First-principles data

MgAg3Sn (space group Cmcm) | r2SCAN, with independent particles | film's extinction coefficient k at 193 nm 1.48 | film's refractive index n at 193 nm 0.87 | thickness for an optical density of 3 at 193 nm 77 nm
Sr7Tl3N2 (space group Cmmm) | r2SCAN, with independent particles | film's extinction coefficient k at 193 nm 1.23 | film's refractive index n at 193 nm 1.00 | thickness for an optical density of 3 at 193 nm 91 nm
Sb5Se8 (space group F-43m) | r2SCAN+rVV10, with independent particles | film's extinction coefficient k at 193 nm 1.99 | film's refractive index n at 193 nm 0.99
La3SiN4F (space group Pnma) | r2SCAN with the gap of HSE06, with independent particles | film's extinction coefficient k at 193 nm 1.28 | film's refractive index n at 193 nm 2.40
PrGaC (space group C2/m) | r2SCAN, with independent particles | film's extinction coefficient k at 193 nm 1.82 | film's refractive index n at 193 nm 1.57 | thickness for an optical density of 3 at 193 nm 60 nm
V2Si2O7 (space group P-1) | r2SCAN with the gap of HSE06, with independent particles | film's extinction coefficient k at 193 nm 0.22 | film's refractive index n at 193 nm 2.02
LaPtIn4 (space group Cmcm) | r2SCAN, with independent particles | film's extinction coefficient k at 193 nm 1.98 | film's refractive index n at 193 nm 0.97 | thickness for an optical density of 3 at 193 nm 57 nm
ErMg5Rh6 (space group Cmmm) | r2SCAN, with independent particles | film's extinction coefficient k at 193 nm 1.54 | film's refractive index n at 193 nm 1.26
InAl2P3 (space group Imm2) | r2SCAN with the gap of HSE06, with independent particles | film's extinction coefficient k at 193 nm 2.93 | film's refractive index n at 193 nm 2.00
MgAg3Ga (space group P21/c) | r2SCAN, with independent particles | film's extinction coefficient k at 193 nm 1.38 | film's refractive index n at 193 nm 0.83
GdAgBi2 (space group P4/nmm) | r2SCAN, with independent particles | film's extinction coefficient k at 193 nm 2.00 | film's refractive index n at 193 nm 1.31
KAl2Ge2 (space group I4/mmm) | r2SCAN, with independent particles | film's extinction coefficient k at 193 nm 2.33 | film's refractive index n at 193 nm 0.47 | thickness for an optical density of 3 at 193 nm 50 nm
MnPd7 (space group Fm-3m) | r2SCAN, with independent particles | film's extinction coefficient k at 193 nm 1.64 | film's refractive index n at 193 nm 0.88
LiZrIn6 (space group P4/mmm) | r2SCAN, with independent particles | film's extinction coefficient k at 193 nm 2.13 | film's refractive index n at 193 nm 0.41
Ca4LaTe5 (space group I4/mmm) | r2SCAN+rVV10, with independent particles | film's extinction coefficient k at 193 nm 1.91 | film's refractive index n at 193 nm 1.95
LaRhBi2 (space group P4/nmm) | r2SCAN+rVV10, with independent particles | film's extinction coefficient k at 193 nm 1.88 | film's refractive index n at 193 nm 1.66